monoclinic hafnium oxide (P2_1/c, No. 14), Ba substituting for Hf next to N substituting for O, charge +2, spin 1/2, on the O site with 3 Hf at a mean 2.08 Å, about C1 symmetry, nucleus: O with 3 Hf at 2.06 to 2.10 Å, 2.53 Å from the atom with the most spin
functional: hybrid DFT (HSE06)
net p spin on the atom (in its PAW sphere): 0.020 electrons

corundum (alumina), Ca substituting for Al, charge +1, spin 1, about C1 symmetry, nucleus: O with 4 Al at 1.87 to 2.16 Å and 1 O at 2.14 Å, with the most spin, mean of 2 alike
functional: hybrid DFT (HSE06)
net p spin on the atom (in its PAW sphere): 0.399 electrons